Calculated properties

a learned potential predicts that amorphous Ge0.15Sb0.19Te0.66 has a density ρ of 5.739 g/cm^3, an atomic density of 29.230 atoms/nm³ and a mean coordination number ⟨r⟩ of 2.922.